* ordered Hf<sub>0.25</sub>Zr<sub>0.25</sub>Ti<sub>0.5</sub>Si<sub>2</sub> (Cm), neutral hafnium self-interstitial (Hf<sub>i</sub>), 24-atom supercell: DFT (PBEsol) (remark: doubtful: a label or description may not fit the structure that was computed) density of states within about 0.4 eV of the Fermi level 0.438 states/eV per atom
* MnFePdNi2Pt3 (Amm2): DFT (PBE) density of states within about 0.4 eV of the Fermi level 0.835 states/eV per atom, spin polarisation near the Fermi level -20.23 %, largest spin moment on one atom 3.698 μB